Computed values

We ran r2SCAN+rVV10 on K<sub>2</sub>BaInAs<sub>2</sub> (Pmc2<sub>1</sub>) and found that its 450 nm reflectance is 29 %, its 550 nm reflectance is 30 %, its 633 nm reflectance is 30 % and its 650 nm reflectance is 29 %.

We ran r²SCAN on NdPt<sub>3</sub>B (P4mm) and found that its 450 nm reflectance is 57 %, its 550 nm reflectance is 59 %, its 633 nm reflectance is 63 % and its 650 nm reflectance is 62 %.

We ran r²SCAN on SrInSi (P6<sub>3</sub>/mmc) and found that its 450 nm reflectance is 43 %, its 550 nm reflectance is 43 %, its 633 nm reflectance is 45 % and its 650 nm reflectance is 46 %.

We ran r²SCAN on Y<sub>6</sub>GaAl<sub>2</sub> (Immm) and found that its 450 nm reflectance is 48 %, its 550 nm reflectance is 54 %, its 633 nm reflectance is 55 % and its 650 nm reflectance is 55 %.

We ran r²SCAN on ScMgPdCu (F-43m) and found that its 450 nm reflectance is 38 %, its 550 nm reflectance is 38 %, its 633 nm reflectance is 66 % and its 650 nm reflectance is 72 %.

When Zr2RhPd5 (Pbam) is calculated with r²SCAN, the 450 nm reflectance is 64 %, the 550 nm reflectance is 61 %, the 633 nm reflectance is 60 % and the 650 nm reflectance is 60 %.

We ran r2SCAN+rVV10 on GeSbS (C2/m) and found that its 450 nm reflectance is 34 %, its 550 nm reflectance is 35 %, its 633 nm reflectance is 46 % and its 650 nm reflectance is 48 %.

We ran r2SCAN+rVV10 on Ag<sub>2</sub>PSe<sub>5</sub> (P1) and found that its 450 nm reflectance is 36 %, its 550 nm reflectance is 33 %, its 633 nm reflectance is 28 % and its 650 nm reflectance is 28 %.